Calculated properties

CrFe5Pd2 (I4/mmm) by PBEsol (remark: doubtful) → magnetization M 0.97 Bohr magnetons per atom
Co3Pt4Ni2, (100) surface slab, slab thickness of about 8 Å, indexed in the ordered cell, Pt atoms nearest the surface replaced with Pd by HSE06 → magnetization M 1.14 Bohr magnetons per atom